Computed values

According to r²SCAN, an O atom (bonded to 1 In and 2 Ga at 1.84 to 2.11 Å) (the higher in coupling of 2 such) in low-density amorphous structure of InGaZnO₄ at 5.24 grams per cubic centimetre (pristine, quenched model 1) (remark: such values missed their lab check; a learned potential made the glass) has a C_Q(¹⁷O) of 5.10 MHz and an asymmetry parameter η of the electric field gradient tensor of 0.66.